DFT results

RbNaZn2Bi2 in P-3m1 by PBEsol+D3 (remark: doubtful: it relaxed to a cell whose proportions differ from the given one's by over 8%) => volume 28.0 Å^3/atom
BaS2O6 in R3 by r2SCAN+D3(BJ) (remark: doubtful) => volume 19.4 Å^3/atom
RhPdSrGe2 in I-4m2 by LAK => DOS within ~0.2 eV of E_F 0.639 states/eV per atom
AlRhIrTi in I-4m2 by hybrid DFT (HSE06) => bulk modulus 241 GPa